Calculated properties

formula	system	functional	remark	log10 of the uptake rate on TiN(100) over that on Si$_{3}$N$_{4}$ at 150 °C	log10 of the uptake rate on TiN(100) over that on Si$_{3}$N$_{4}$ at 250 °C
bare TiN(100) versus amorphous Si3N4 with 4.3 NH2 and 4.3 NH per nm²	initial uptake of RuO4 after the inhibitor isopropanol (100 Pa; a layer with a one-molecule gap in each cell wherever it stays), precursor at 10 Pa	transition-state theory on rev-vdW-DF2//r²SCAN+rVV10 (no better than guessing on published processes)	this method missed its lab check on sticking probabilities; first steps on ideal surfaces, not a film's selectivity; one patch of a glass that a learned potential made; the slab has a lower form; this approach missed its lab check on selectivity; uptake on Si3N4 is rough; uptake on TiN(100) is rough	9.5	9.0